DFT results

r2SCAN meta-GGA gives Sb_Al at the Sb core of the 30° Shockley partial dislocation in cubic AlSb (aluminium antimonide) (F-43m) (Burgers vector 1/6⟨112⟩, line along ⟨110⟩, glide plane (111), core structure: glide set, with its core atoms paired along the line, one defect per 17.5 Å of line) a nearest-neighbour distance of Sb in the bulk, charge state +1 of 2.91 angstrom, a Löwdin atomic charge on Sb in the bulk (q = +1) of 0.20 e and a local magnetic moment of Sb in the bulk host, charge state +1 (Hirshfeld partitioning) of 0.05 μ_B.